r2SCANh gives cubic Ag3O4P (space group P-43n) a calculated smallest direct band-gap energy Eg,dir of 1.60 eV, a ρ_calc of 6.39 g cm⁻³ and an E_hull (compound itself excluded from the hull) of 5 meV/atom. As measured, it has a density of 6.37 g/cm³ (cubic, 298 K).
DFT-HSE06 predicts that monoclinic Li3Mg2NbO6 (space group C2/m) has a calculated smallest direct band-gap energy Eg,dir of 5.25 eV, a calculated band gap with SOC of 5.25 eV, a ρ_calc of 3.89 g cm⁻³ and an E_hull (compound itself excluded from the hull) of 6 meV/atom.
DFT-r2SCAN predicts that AlSi2C2N (space group Cmc21) has a calculated smallest direct band-gap energy Eg,dir of 3.51 eV.
DFT-HSE06 gives tetragonal F3H4NZn (space group P-4m2) a calculated smallest direct band-gap energy Eg,dir of 7.44 eV and a ρ_calc of 3.29 g cm⁻³.